We ran r²SCAN+rVV10 on the etch step (*N)ZrF3 + HF(g) → *NH + ZrF4(g) (HF breaking the last Zr-N back bond; once the site has reacted with 2 HF; Zr in place of the reacting Si atom; the site also has a dative bond to *NH2) on β-Si3N4(0001) with 6.0 NH2 and 6.0 NH per nm² (1.50 nm² cell) and found that its Zr-F distance at the transition state (a bond that the reaction forms) is 2.69 Å, its N-H distance at the transition state (a bond that the reaction forms) is 1.40 Å, its F-H distance at the transition state (a bond that the reaction breaks) is 1.09 Å, its Zr-N distance at the transition state (a bond that the reaction breaks, shortest of 3) is 2.21 Å, its Zr-N distance at the transition state (a bond that the reaction breaks, longest of 3) is 2.68 Å and its lower bound on the transition state's imaginary frequency is 220 cm-1. When the etch step *ZrF5 + HF(g) → *ZrF5-F + H (on 1 O) (HF splitting its H-F bond) on fluorinated monoclinic ZrO2(-111), with 18.0 F per nm² (1.33 nm² cell) is calculated with r²SCAN+rVV10 (remark: the surface is metastable, as it has a lower form), the Zr-F distance at the transition state (a bond that the reaction forms) is 1.99 Å and the F-H distance at the transition state (a bond that the reaction breaks) is 1.46 Å. When the etch step (*O)2ZrF2 + HF(g) → (*O)ZrF3···*OH (HF adding across the Zr-O back bond; once the site has reacted with 1 HF; Zr in place of the reacting Si atom; the site also has a dative bond to *OH) on α-cristobalite SiO2(101) with 4.9 single silanols per nm² (1.63 nm² cell) is calculated with r²SCAN+rVV10, the Zr-F distance at the transition state (a bond that the reaction forms) is 2.21 Å, the O-H distance at the transition state (a bond that the reaction forms) is 1.27 Å, the F-H distance at the transition state (a bond that the reaction breaks) is 1.11 Å and the lower bound on the transition state's imaginary frequency is 375 cm-1.